Calculated properties

clean cobalt (0001) surface, ordered monolayer of the amine C4H11N (R-NH2 → RNH2*, R = butyl), molecules packed at 5.44 per nm², 2 to a cell / rev-vdW-DF2 (remark: not checked against measurements; uncertain by about 0.2 μB) / change in the ferromagnetic slab's spin moment on coating: -0.2 μB per molecule